bare Pt(111), surface Pt atom (bonded to 9 Pt, and to Ru of the adsorbate; level with the adsorbate-free surface's top heavy atom; one of 2 alike) beside the adsorbed product of the step RuCp2 → Ru(C5H5)* + C5H5*, coverage 0.94 per nm² | r2SCAN ΔSCF on r2SCAN+rVV10 geometries (remark: its lab check passed, but had no case like this; the program warned about the relaxation's electronic state; the product may have lower forms) | Fermi-referenced Pt 4f7/2 XPS binding energy calibrated to a single measured peak 71.35 eV | EB(Pt 4f7/2) − EB(substrate Pt 4f7/2) 0.29 eV | ΔBE_initial(Pt 4f7/2) vs. substrate peak 0.15 eV | Pt 4f7/2 XPS shift due to final-state effects, measured from the substrate's own peak 0.14 eV
Ru(0001), with a quarter layer of O in hcp hollows (2×2), Pt atom (bonded to 5 C, and to O of the surface) of intact adsorbed Pt(MeCp)Me3, coverage 0.99 per nm² | PBEsol ΔSCF on r2SCAN+rVV10 geometries (remark: its lab check passed, but had no case like this; partly dissociated, with a bond stretched by over 18%; its calibration, in a metal, may not carry over; less sure for a transition metal in a compound) | Fermi-referenced Pt 4f7/2 XPS binding energy calibrated to a single measured peak 72.77 eV